Formula & System & Functional & Remark & s contribution to the local spin moment in the PAW sphere [electrons] & p-orbital spin population in the atom's PAW sphere [electrons] & on-site d spin population (PAW sphere) [electrons] \\
\hline
amorphous InGaZnO4 of low density (4.75 g/cm³) & Ga atom (neighbours O at 1.78, 1.84, 1.86 and 1.97 Å; nearest metal Ga at 2.94 Å; 3.69 Å from the defect) at an O vacancy with one H 3.6 Å away (charge 0; as H on metal; the missing O was bonded to 1 In, 2 Ga and 1 Zn; the metals nearest to the vacant site are Ga at 1.8 Å, Zn at 2.7 Å, Ga at 3.0 Å, Ga at 3.4 Å and Ga at 3.7 Å) & HSE06 on r2SCAN geometries & a learned potential made the glass; this form is never the stable one in HSE06 & 0.002 & 0.004 & 0.001 \\